intermetallic LaAgIn5 (space group P4/mmm, tetragonal) by TM → atomic volume 24.9 Å3/atom
Al2 Ga2 N1 Sb3 (space group Cm, monoclinic) by PBEsol → atomic volume 23.1 Å3/atom
nickel copper germanide (Ni2Cu2Ge) (space group P-3m1, trigonal) by PBEsol → atomic volume 12.6 Å3/atom
intermetallic AgNi4Sn (space group F-43m, cubic) by r2SCAN → atomic volume 13.1 Å3/atom